ZrSSe (P3m1) / HSE06@PBE / calculated band gap: 1.51 eV [observed: ZrSSe (P-3m1): band gap 1.46 eV (single crystal, n-type, approximate)]
WRu (P4/mmm) / MS2 / calculated band gap: 0.00 eV [observed: WRu (phase not stated): band gap 0 eV (a metal, no gap)]
Ti4Mo4C5 (Cm, no. 8), biaxially strained by +1% in the (010) plane / r2SCAN / calculated band gap: 0.00 eV
ordered Mg0.5Cd0.5S0.5Se0.5 (Pmm2, no. 25), under uniaxial strain of -1% in the [010] direction / PBEsol / calculated band gap: 1.59 eV
TiWO5 (Pmn21, no. 31), under uniaxial strain of +2% in the [010] direction / PBE / calculated band gap: 1.51 eV
InGaSe2 (P-6m2) / PBE0 / calculated band gap: 1.96 eV
Ba4Ti2PtO10 (Cmce, no. 64), under uniaxial strain of +3% in the [010] direction / HSE06 / calculated band gap: 3.70 eV
Sc4InN5 (I4/m), +2% biaxial strain in the (001) plane, other dimensions held / HSE06 / calculated band gap: 2.02 eV